r2SCAN+D3(BJ)-ATM+SOC gives a (11-20)-oriented surface of AgBa₂LiP₂ in #187 (4.4 Å film) an electron affinity of 1.76 eV.
DFT (PBEsol) gives a (10-10)-oriented surface of Au₆Ca₂Sb in #164 (5.5 Å film) a calculated band gap of 0.00 eV.
r2SCAN meta-GGA gives Sb substituting for Se in 2H-TaSe2 in P63/mmc (25% Sb) a density of states within about 0.4 eV of the Fermi level of 0.574 states/eV per atom.
HSE06 hybrid DFT gives Si incorporated on the Al sublattice (SiAl) (next to 8 Ag and 4 Al) in Al₃Ag₅ in #115 (1 in 12) (remark: doubtful: it includes the strain energy of another functional's geometry) a substitution energy of 0.99 eV.
DFT (PBEsol) gives a (11-20)-oriented surface of Hg₃MgS₃Se in #160 (4.2 Å film) a surface energy of 0.25 J/m².
DFT (PBEsol) predicts that Mo2Si in I4/mcm has a density of states within about 0.4 eV of the Fermi level of 0.733 states/eV per atom.
HSE06 hybrid DFT gives a neutral Sn monovacancy (VSn) (next to 4 Ge) in Sn₄Ge₃Si₃ in #8 (30-atom cell) a calculated gap between filled and empty levels of 0.000 eV.
sX-LDA gives LiNaTe in #129 a calculated smallest direct gap of 2.594 eV and a hole mass (harmonic mean over directions) of 0.493 m_e.
MACE-MPA-0 (machine-learned potential) predicts that neutral Au on the Fe site (AuFe) in AuFeSc₂ in #123 (32-atom cell, from the pure elements) has a formation energy of -1.15 eV.
r2SCAN meta-GGA gives a (110)-oriented surface of V₃SrO₈ in #12 (9.3 Å film) an electron affinity of 4.61 eV.
r2SCAN+D3(BJ)-ATM gives a (100)-oriented surface of CaBaTe₄ in #125 (13.8 Å film) a surface energy of 0.52 J/m².
HSE06 hybrid DFT predicts that O substituting for N in Ba2NH in R3m (1 in 7) has a calculated widest gap near the Fermi level of 2.233 eV and a calculated gap between filled and empty levels of 0.000 eV.
r2SCAN meta-GGA gives Al incorporated on the Mo sublattice (AlMo) in A15 SnMo₃ in #223 (1 in 24) a density of states within about 0.4 eV of the Fermi level of 0.546 states/eV per atom.
DFT (PBEsol) predicts that a (100) film of LaIr2Al2 (about 8 Å thick (on the ordered crystal's own axes), with Cd for the outermost Al) has a mean distance to the nearest neighbour of 2.577 Å, a height between the outermost atoms of 7.656 Å and a distance from a replaced site to the nearest atom of the rest of the film of 2.674 Å.
r2SCAN meta-GGA gives Pd₇Mo in #69 a density of states within about 0.4 eV of the Fermi level of 0.920 states/eV per atom.
DFT (PBEsol) gives InPtSr in #198 a formation energy of -0.64 eV per atom.
DFT-LDA gives BaMg2AgSi in Fmm2 a density of states within about 0.4 eV of the Fermi level of 0.442 states/eV per atom.
DFT (PBEsol) predicts that neutral Al on the Co site (AlCo) (site 3 of 3) in AlCo₆Ge in #123 (32-atom cell) has a density of states within about 0.4 eV of the Fermi level of 1.219 states/eV per atom, a spin polarisation near the Fermi level of -64.27 %, a net spin moment of the cell of 28.95 μB and a largest spin moment on one atom of 1.587 μB.
HSE06 hybrid DFT predicts that Cu₂Rh in #164 has a density of states within about 0.2 eV of the Fermi level of 0.497 states/eV per atom and a mean Fermi velocity of 6.152 10⁵ m/s.
PET-OMat-S (machine-learned potential) gives a (110)-oriented surface of Ti₆C₅ in #12 (4.4 Å film) a surface energy of 2.60 J/m².
r2SCAN meta-GGA gives Mg incorporated on the Ti sublattice (MgTi) (site 2 of 3) in Cu₃Ti₅ in #123 (1 in 20) a density of states within about 0.4 eV of the Fermi level of 0.944 states/eV per atom.
DFT-LDA predicts that Bi incorporated on the S sublattice (BiS) in Ag₃AsS₄ (silver thioarsenate) in #121 (1 in 32) (remark: doubtful: the moment doesn't fit the electron count, so bands are partly filled on this k-mesh) has a net spin moment of the cell of 0.750 μB and a largest spin moment on one atom of 0.359 μB.
HSE06 hybrid DFT predicts that a slab model of the (100) surface of CuRh₂W (about 8 Å thick ({110} on the underlying tetragonal axes), with Ni for the outermost Cu) has a calculated band gap of 0.00 eV.
r2SCAN meta-GGA gives N incorporated on the C sublattice (NC) in In₂Y₆C in #225 (1 in 4) a lattice constant a of 9.785 Å, a mean distance from the doped site to its 6 nearest neighbours of 2.373 Å and a change in volume per atom of -0.750 %.
HSE06 hybrid DFT gives a (100)-oriented surface of MoHfN₂ in #62 (10.9 Å film) a work function of 4.46 eV.
DFT-LDA predicts that a (110) film of Sr2MgZn (about 8 Å thick) (remark: doubtful) has a density of states within about 0.2 eV of the Fermi level of 0.948 states/eV per atom.
HSE06 hybrid DFT predicts that a (100)-oriented surface of ThCl₄ (thorium(IV) chloride) in #88 (9.7 Å film) has a mean distance to the nearest neighbour of 2.708 Å, a distance between the film's outermost nuclei of 10.58 Å and a shortest distance between two atoms of 2.540 Å.
DFT-LDA gives Se incorporated on the Te sublattice (Se_Te) (site 2 of 4) in VW₃S₄Te₄ in #156 (1 in 16) (remark: doubtful: it includes the strain energy of another functional's geometry) a substitution energy of -0.92 eV.
r2SCAN+rVV10 gives SnHfS₂Te₂ in #10 (remark: doubtful: it includes the strain energy of another functional's geometry) a formation energy of -0.80 eV per atom.
r2SCAN+D3(BJ)-ATM+SOC predicts that Ag incorporated on the Pd sublattice (AgPd) (next to 8 Pd and 4 Ta) in Pd₇Ta in #12 (1 in 28) has a density of states within about 0.4 eV of the Fermi level of 0.497 states/eV per atom.
r2SCAN meta-GGA gives a (11-20)-oriented surface of CoSrAsO₆ in #149 (7.3 Å film) a magnetic moment of 0.22 μB per atom.
r2SCAN+rVV10 predicts that a neutral Se vacancy (site 1 of 2) in Sc4TeSe3 in Pmmm (32-atom cell, from the pure elements) has a formation energy of 4.14 eV.